First-principles data

Formula, Space group, System, Theory, Result
gaseous [Y(NCO)3]2, -, -, PBE0-D3(BJ), "shortest centre–ligand Y–N bond length 2.132 Å; d_max(Y-N), center to ligand 2.281 Å; partial charge on the central Y from IAO population analysis 1.49 e; Q_Bader of the central Y 2.29 e; separation of the two central atoms 5.681 Å"
AlN, P63mc, "ordered alloy with Y on 1 of 2 Al sites, wurtzite structure, neutral AlYN2 cell of symmetry P3m1, Y fills whole (0001) planes, in tension along [0001], other stresses relaxed", r2SCAN, shortest interatomic distance d(Y–N) at the highest stress for pairs that were neighbours before straining 2.17 Å; maximum Y–N bond length at peak stress (bonds as defined in the unstrained crystal) 2.79 Å; shortest interatomic distance d(Al–N) at the highest stress for pairs that were neighbours before straining 2.01 Å; maximum Al–N bond length at peak stress (bonds as defined in the unstrained crystal) 2.06 Å
gaseous Y(nacnac)3, -, "nacnac: N,N'-dimethyl-2,4-pentanediiminato", PBE0-D3(BJ), "shortest centre–ligand Y–N bond length 2.332 Å; d_max(Y-N), center to ligand 2.387 Å; partial charge on the central Y from IAO population analysis 1.28 e; Q_Bader of the central Y 2.22 e"